low-density amorphous structure of InGaZnO$_4$ at 5.24 grams per cubic centimetre, O atom (bonded to 3 In and 1 Zn at 2.03 to 2.29 Å), defect-free, quenched sample 6 by DFT (r2SCAN) (remark: such values missed their lab check; a learned potential made the glass) -> ¹⁷O C_Q -2.66 MHz, electric field gradient asymmetry parameter 0.77
amorphous Ga-Zn mixed oxide with a molar Ga-to-Zn ratio of 5:1, O atom (bonded to 2 Ga and 1 Zn; 3.84 Å from the defect) at interstitial H (charge +1; as a hydroxyl; nearest metals Ga at 2.5 Å, Ga at 2.5 Å, Zn at 2.5 Å, Zn at 2.5 Å and Ga at 2.6 Å) by DFT (r2SCAN) (remark: such values missed their lab check; a learned potential made the glass; includes a lasting rearrangement of the glass) -> ¹⁷O C_Q 4.86 MHz, electric field gradient asymmetry parameter 0.27
amorphous 4:2:3 indium-gallium-zinc oxide, O atom (bonded to 1 Ga and 2 Zn; 3.78 Å from the defect) at interstitial H (charge -1; as H on metal; nearest metals Ga at 1.6 Å, Zn at 2.0 Å, In at 2.7 Å, Zn at 3.0 Å and Zn at 3.3 Å) by DFT (r2SCAN) (remark: such values missed their lab check; a learned potential made the glass; usually not the lowest form at this charge) -> ¹⁷O C_Q 4.38 MHz, electric field gradient asymmetry parameter 0.21
amorphous In-Ga mixed oxide with a molar In-to-Ga ratio of 1:1, O atom (neighbours Ga at 1.84 Å (which has 4 O), Ga at 1.89 Å (4 O), In at 2.23 Å (5 O); 2.31 Å from the defect) at interstitial H (charge -1; as H on metal; nearest metals Ga at 1.6 Å, In at 1.8 Å, Ga at 3.3 Å, In at 3.3 Å and In at 3.5 Å) by LAK on r2SCAN geometries (remark: such values missed their lab check; a learned potential made the glass; usually not the lowest form at this charge; includes a lasting rearrangement of the glass) -> ¹⁷O C_Q 4.90 MHz, electric field gradient asymmetry parameter 0.31
amorphous 1:3:2 indium-gallium-zinc oxide, O atom (bonded to 1 In and 3 Zn; 3.58 Å from the defect) at an O vacancy holding one H (charge +1; as H on metal; the missing O was bonded to 2 In and 1 Ga; nearest metals Ga at 1.8 Å, In at 2.1 Å, In at 2.2 Å, Ga at 3.1 Å and Ga at 3.2 Å) by HSE06 on r2SCAN geometries (remark: such values missed their lab check; a learned potential made the glass) -> ¹⁷O C_Q -3.92 MHz
amorphous 2:1:1 indium-gallium-zinc oxide, O atom (bonded to 3 In; 2.95 Å from the defect) at an O vacancy (charge +2; the missing O was bonded to 1 In, 1 Ga and 1 Zn; nearest metals Ga at 2.1 Å, Zn at 2.1 Å, In at 2.3 Å, In at 3.7 Å and In at 3.8 Å) by DFT (r2SCAN) (remark: such values missed their lab check; a learned potential made the glass) -> ¹⁷O C_Q 5.33 MHz, electric field gradient asymmetry parameter 0.30
amorphous 10:1:1 indium-gallium-zinc oxide, O atom (bonded to 4 In at 2.16 to 2.29 Å), defect-free, quenched sample 2 by DFT (r2SCAN) (remark: such values missed their lab check; a learned potential made the glass) -> ¹⁷O C_Q -3.38 MHz, electric field gradient asymmetry parameter 0.70
amorphous In-Ga mixed oxide with a molar In-to-Ga ratio of 1:2, O atom (bonded to 2 In and 1 Ga; 2.88 Å from the defect) at an O vacancy (charge +2; the missing O was bonded to 2 In and 2 Ga; nearest metals In at 2.1 Å, Ga at 2.4 Å, Ga at 2.5 Å, In at 2.5 Å and Ga at 3.6 Å) by DFT (r2SCAN) (remark: such values missed their lab check; a learned potential made the glass) -> ¹⁷O C_Q 5.30 MHz, electric field gradient asymmetry parameter 0.37
amorphous 1:2:1 indium-gallium-zinc oxide, O atom (bonded to 1 In and 2 Ga; 2.78 Å from the defect) at an O vacancy holding one H (charge -1; as H on metal; the missing O was bonded to 1 In, 2 Ga and 1 Zn; nearest metals Zn at 1.8 Å, In at 2.2 Å, Ga at 2.4 Å, Ga at 3.1 Å and Zn at 3.4 Å) by HSE06 on r2SCAN geometries (remark: such values missed their lab check; a learned potential made the glass; it may ionize in a larger cell; metals trap two of the electrons, and in HSE06 such forms are almost never as stable as charge +1) -> ¹⁷O C_Q 5.70 MHz
amorphous In-Zn oxide (In:Zn = 1:3), O atom (bonded to 2 In and 2 Zn at 1.99 to 2.46 Å), defect-free, quenched sample 2 by LAK on r2SCAN geometries (remark: such values missed their lab check; a learned potential made the glass) -> ¹⁷O C_Q 1.62 MHz